scalar-relativistic r²SCAN gives an isolated Sn⁰–Pt⁰ atom pair (lowest electronic state found, spin-unrestricted) a Nα − Nβ at R = 1 Å of 2, a Nα − Nβ at R = 1.1 Å of 2, a Nα − Nβ at R = 1.2 Å of 2, a Nα − Nβ at R = 1.3 Å of 2, a Nα − Nβ at R = 1.4 Å of 2 and a Nα − Nβ at R = 1.5 Å of 0.00. scalar-relativistic r²SCAN predicts that an isolated I⁰–Os⁰ atom pair (lowest electronic state found, spin-unrestricted) (remark: spin-contaminated, so the true ground state's may differ) has a Nα − Nβ at R = 0.6 Å of 1. scalar-relativistic LDA predicts that an isolated pair of neutral Mg and Sn atoms (lowest electronic state found, spin-unrestricted) (remark: unlike r2SCAN's) has a Nα − Nβ at R = 0.9 Å of 0.00. scalar-relativistic r²SCAN predicts that an isolated pair of neutral Ga and In atoms (lowest electronic state found, spin-unrestricted) has a Nα − Nβ at R = 0.8 Å of 0.00, a Nα − Nβ at R = 0.9 Å of 0.00, a Nα − Nβ at R = 1 Å of 2, a Nα − Nβ at R = 1.1 Å of 2, a Nα − Nβ at R = 1.2 Å of 2 and a Nα − Nβ at R = 1.3 Å of 2. scalar-relativistic CCSD(T) predicts that an isolated pair of neutral Cd and Ba atoms (lowest electronic state found, spin-unrestricted) (remark: less sure, as one determinant describes the pair poorly; unlike r2SCAN's) has a Nα − Nβ at R = 3.25 Å of 0.00. scalar-relativistic r²SCAN gives an isolated F⁰–Hf⁰ atom pair (lowest electronic state found, spin-unrestricted) a Nα − Nβ at R = 0.2 Å of 1, a Nα − Nβ at R = 0.25 Å of 1, a Nα − Nβ at R = 0.3 Å of 1, a Nα − Nβ at R = 0.35 Å of 1, a Nα − Nβ at R = 0.4 Å of 1 and a Nα − Nβ at R = 0.45 Å of 1. scalar-relativistic Hartree-Fock predicts that an isolated Ar⁰–Zr⁰ atom pair (lowest electronic state found, spin-unrestricted) (remark: unlike r2SCAN's) has a Nα − Nβ at R = 1.2 Å of 4, a Nα − Nβ at R = 1.3 Å of 2, a Nα − Nβ at R = 1.4 Å of 2 and a Nα − Nβ at R = 1.5 Å of 2. scalar-relativistic ωB97M-V gives an isolated F⁰–Ta⁰ atom pair (lowest electronic state found, spin-unrestricted) (remark: unlike r2SCAN's) a Nα − Nβ at R = 0.9 Å of 2, a Nα − Nβ at R = 1 Å of 2, a Nα − Nβ at R = 1.1 Å of 2, a Nα − Nβ at R = 1.2 Å of 2, a Nα − Nβ at R = 1.3 Å of 2 and a Nα − Nβ at R = 1.4 Å of 2. scalar-relativistic r²SCAN predicts that an isolated pair of neutral O and S atoms (lowest electronic state found, spin-unrestricted) has a Nα − Nβ at R = 0.35 Å of 0.00, a Nα − Nβ at R = 0.4 Å of 0.00, a Nα − Nβ at R = 0.45 Å of 0.00, a Nα − Nβ at R = 0.5 Å of 0.00, a Nα − Nβ at R = 0.6 Å of 2 and a Nα − Nβ at R = 0.7 Å of 2. scalar-relativistic ωB97M-V gives an isolated He⁰–V⁰ atom pair (lowest electronic state found, spin-unrestricted) (remark: unlike r2SCAN's) a Nα − Nβ at R = 0.2 Å of 1, a Nα − Nβ at R = 0.6 Å of 1, a Nα − Nβ at R = 1.1 Å of 3, a Nα − Nβ at R = 1.2 Å of 3, a Nα − Nβ at R = 1.3 Å of 3 and a Nα − Nβ at R = 1.4 Å of 3. scalar-relativistic r²SCAN gives an isolated pair of neutral Li and Ru atoms (lowest electronic state found, spin-unrestricted) a Nα − Nβ at R = 0.35 Å of 1, a Nα − Nβ at R = 0.4 Å of 1, a Nα − Nβ at R = 0.45 Å of 1, a Nα − Nβ at R = 0.5 Å of 1, a Nα − Nβ at R = 0.6 Å of 1 and a Nα − Nβ at R = 0.7 Å of 1. scalar-relativistic r²SCAN predicts that an isolated pair of neutral He and Os atoms (lowest electronic state found, spin-unrestricted) (remark: spin-contaminated, so the true ground state's may differ) has a Nα − Nβ at R = 0.8 Å of 0.00, a Nα − Nβ at R = 0.9 Å of 0.00, a Nα − Nβ at R = 1 Å of 0.00, a Nα − Nβ at R = 1.1 Å of 0.00, a Nα − Nβ at R = 1.2 Å of 0.00 and a Nα − Nβ at R = 1.5 Å of 2. scalar-relativistic PBE0 predicts that an isolated N⁰–Mn⁰ atom pair (lowest electronic state found, spin-unrestricted) (remark: unlike r2SCAN's) has a Nα − Nβ at R = 0.5 Å of 0.00. scalar-relativistic CCSD(T) gives an isolated Kr⁰–I⁰ atom pair (lowest electronic state found, spin-unrestricted) (remark: unlike r2SCAN's) a Nα − Nβ at R = 0.5 Å of 3. scalar-relativistic MP2 gives an isolated Kr⁰–Pt⁰ atom pair (lowest electronic state found, spin-unrestricted) (remark: unlike r2SCAN's) a Nα − Nβ at R = 2.6 Å of 0.00. scalar-relativistic Hartree-Fock predicts that an isolated Ca⁰–Hg⁰ atom pair (lowest electronic state found, spin-unrestricted) (remark: unlike r2SCAN's) has a Nα − Nβ at R = 0.45 Å of 4. scalar-relativistic MP2 predicts that an isolated P⁰–Pb⁰ atom pair (lowest electronic state found, spin-unrestricted) (remark: unlike r2SCAN's) has a Nα − Nβ at R = 0.5 Å of 1. scalar-relativistic Hartree-Fock predicts that an isolated pair of neutral Re and Hg atoms (lowest electronic state found, spin-unrestricted) (remark: unlike r2SCAN's) has a Nα − Nβ at R = 1.5 Å of 5, a Nα − Nβ at R = 1.6 Å of 7, a Nα − Nβ at R = 1.8 Å of 7, a Nα − Nβ at R = 2 Å of 7 and a Nα − Nβ at R = 2.2 Å of 7. scalar-relativistic Hartree-Fock predicts that a neutral Ne atom interacting with a second neutral Ne atom in vacuum (lowest electronic state found, spin-unrestricted) (remark: unlike r2SCAN's) has a Nα − Nβ at R = 0.125 Å of 2, a Nα − Nβ at R = 0.45 Å of 2, a Nα − Nβ at R = 0.5 Å of 2 and a Nα − Nβ at R = 0.9 Å of 0.00. scalar-relativistic r²SCAN predicts that an isolated Ti⁰–Ru⁰ atom pair (lowest electronic state found, spin-unrestricted) has a Nα − Nβ at R = 0.25 Å of 0.00, a Nα − Nβ at R = 0.3 Å of 2, a Nα − Nβ at R = 0.35 Å of 2, a Nα − Nβ at R = 0.4 Å of 2, a Nα − Nβ at R = 0.6 Å of 2 and a Nα − Nβ at R = 0.7 Å of 0.00. scalar-relativistic r²SCAN gives an isolated pair of neutral Tc and Te atoms (lowest electronic state found, spin-unrestricted) a Nα − Nβ at R = 0.35 Å of 1, a Nα − Nβ at R = 0.4 Å of 3, a Nα − Nβ at R = 0.45 Å of 3, a Nα − Nβ at R = 0.5 Å of 5, a Nα − Nβ at R = 0.6 Å of 3 and a Nα − Nβ at R = 0.7 Å of 1. scalar-relativistic PBE0 predicts that an isolated Mo⁰–Te⁰ atom pair (lowest electronic state found, spin-unrestricted) (remark: unlike r2SCAN's) has a Nα − Nβ at R = 1.5 Å of 2, a Nα − Nβ at R = 1.6 Å of 2 and a Nα − Nβ at R = 1.8 Å of 2. scalar-relativistic r²SCAN gives an isolated Al⁰–Ba⁰ atom pair (lowest electronic state found, spin-unrestricted) a Nα − Nβ at R = 0.6 Å of 3, a Nα − Nβ at R = 0.7 Å of 3, a Nα − Nβ at R = 0.8 Å of 5, a Nα − Nβ at R = 0.9 Å of 5, a Nα − Nβ at R = 1 Å of 5 and a Nα − Nβ at R = 1.1 Å of 3. scalar-relativistic MP2 gives an isolated P⁰–In⁰ atom pair (lowest electronic state found, spin-unrestricted) (remark: unlike r2SCAN's) a Nα − Nβ at R = 2 Å of 0.00. scalar-relativistic CCSD(T) gives an isolated Cr⁰–Se⁰ atom pair (lowest electronic state found, spin-unrestricted) (remark: unlike r2SCAN's) a Nα − Nβ at R = 0.7 Å of 0.00, a Nα − Nβ at R = 1 Å of 0.00, a Nα − Nβ at R = 1.5 Å of 2 and a Nα − Nβ at R = 1.6 Å of 2. scalar-relativistic CCSD(T) gives an isolated Mg⁰–Re⁰ atom pair (lowest electronic state found, spin-unrestricted) (remark: unlike r2SCAN's) a Nα − Nβ at R = 1 Å of 3 and a Nα − Nβ at R = 2 Å of 5. scalar-relativistic Hartree-Fock gives an isolated Ga⁰–Xe⁰ atom pair (lowest electronic state found, spin-unrestricted) (remark: unlike r2SCAN's) a Nα − Nβ at R = 0.4 Å of 3 and a Nα − Nβ at R = 0.7 Å of 1. scalar-relativistic MP2 gives an isolated Mg⁰–Cs⁰ atom pair (lowest electronic state found, spin-unrestricted) (remark: unlike r2SCAN's) a Nα − Nβ at R = 0.45 Å of 5, a Nα − Nβ at R = 0.5 Å of 5 and a Nα − Nβ at R = 0.9 Å of 1. scalar-relativistic MP2 predicts that an isolated Kr⁰–Rh⁰ atom pair (lowest electronic state found, spin-unrestricted) (remark: unlike r2SCAN's) has a Nα − Nβ at R = 3 Å of 1. scalar-relativistic ωB97M-V gives an isolated pair of neutral Cr and In atoms (lowest electronic state found, spin-unrestricted) (remark: unlike r2SCAN's) a Nα − Nβ at R = 0.3 Å of 1, a Nα − Nβ at R = 0.6 Å of 1, a Nα − Nβ at R = 1 Å of 1, a Nα − Nβ at R = 1.1 Å of 1, a Nα − Nβ at R = 1.2 Å of 3 and a Nα − Nβ at R = 1.6 Å of 3. scalar-relativistic MP2 predicts that an isolated Mn⁰–Ba⁰ atom pair (lowest electronic state found, spin-unrestricted) (remark: unlike r2SCAN's) has a Nα − Nβ at R = 2.6 Å of 5. scalar-relativistic LDA gives an isolated S⁰–Bi⁰ atom pair (lowest electronic state found, spin-unrestricted) (remark: unlike r2SCAN's) a Nα − Nβ at R = 0.6 Å of 1.